DFT results

Ti$_{3}$Ta$_{2}$NbC$_{6}$ (space group C2/m, No. 12), (100) surface plane, t$_{film}$ = 14.0 Å / DFT (r2SCAN) / work function 3.90 eV
Pt$_{2}$Al$_{3}$, thin film exposing the (10$\bar{1}$0) face, around 11 Å in thickness / DFT-PBE / work function 4.70 eV
L1₁-ordered PtCu, (11$\bar{2}$0) surface plane, t$_{film}$ = 6.8 Å / DFT-PBEsol / work function 4.77 eV
CuSb$_{2}$GaSe$_{5}$ (space group P3m1, No. 156), nanosheet, 1L / DFT (LDA) (remark: doubtful) / work function 4.88 eV
TiPdSi$_{2}$ (space group Pmn2$_{1}$, No. 31), (010) surface plane, t$_{film}$ = 11.4 Å / DFT (r2SCAN) / work function 4.62 eV
ordered W$_{0.25}$Mo$_{0.75}$ (space group P4/mmm, No. 123), (110) surface plane, t$_{film}$ = 9.0 Å / revPBE / work function 4.50 eV
TiVCr$_{2}$O$_{4}$Cl$_{4}$, nanosheet / DFT-PBEsol (remark: doubtful) / work function 4.85 eV
cobalt diphosphide (space group P2$_{1}$/c, No. 14), (001) surface plane, t$_{film}$ = 10.2 Å / r2SCAN0 / work function 5.24 eV
calcium subnitride, thin film exposing the (11$\bar{2}$0) face, around 9 Å in thickness / DFT-PBEsol / work function 2.36 eV
Co$_{2}$NiSi$_{6}$ (space group P$\bar{3}$m1, No. 164), (10$\bar{1}$0) surface plane, t$_{film}$ = 13.2 Å / DFT-PBE / work function 4.86 eV
alpha-ZrSi (space group Pnma), (100) surface, 10.4 Å film / DFT (r2SCAN) / work function 2.53 eV
CoCu$_{2}$ (space group P$\bar{3}$m1, No. 164), (11$\bar{2}$0) surface plane, t$_{film}$ = 5.0 Å / DFT-PBEsol / work function 4.53 eV
B33 HfNi, (001) surface plane, t$_{film}$ = 6.1 Å / DFT-PBE / work function 3.89 eV
V$_{2}$CN (space group P4/mmm, No. 123), (110) surface plane, t$_{film}$ = 6.2 Å / DFT (r2SCAN) / work function 3.96 eV
CrMnAlSb (space group P2$_{1}$, No. 4), (001) surface plane, t$_{film}$ = 9.9 Å / r2SCAN+rVV10 (remark: doubtful) / work function 4.34 eV
FeSi-type cobalt monosilicide, (001) surface plane, t$_{film}$ = 8.9 Å / DFT-PBE / work function 4.50 eV [experimental value: CoSi (P213): work function 4.87 eV (polycrystal)]
TiMoN (space group P3m1, No. 156), (11$\bar{2}$0) surface plane, t$_{film}$ = 6.0 Å / DFT (r2SCAN) / work function 3.47 eV
dhcp aluminium, (10$\bar{1}$0) surface plane, t$_{film}$ = 7.4 Å / DFT-PBE / work function 4.11 eV [experimental value: Al (phase not stated): work function 4.2 eV (value at 0 K)]
ZrNbC$_{2}$ (space group R$\bar{3}$m, No. 166), (10$\bar{1}$0) surface plane, t$_{film}$ = 3.7 Å / DFT-PBEsol / work function 3.21 eV
PtPdTe$_{4}$ (space group C2/m, No. 12), (010) surface plane, t$_{film}$ = 6.1 Å / DFT-PBEsol / work function 4.93 eV
MgBrI, S at the I position in a sheet, 1 of 12 replaced / revPBE+D3(BJ) (remark: doubtful) / work function 5.94 eV
cobalt disilicide, thin film exposing the (111) face, ~12 Å thick, outermost Si replaced by Cu / DFT-PBE / work function 4.45 eV
Hf$_{3}$C$_{2}$N (space group I4/mmm, No. 139), (001) surface plane, t$_{film}$ = 6.9 Å / DFT-PBEsol / work function 3.43 eV
ordered Hf$_{0.5}$Zr$_{0.5}$N (space group P4/mmm, No. 123), (110) surface plane, t$_{film}$ = 6.8 Å / DFT (LDA) / work function 2.51 eV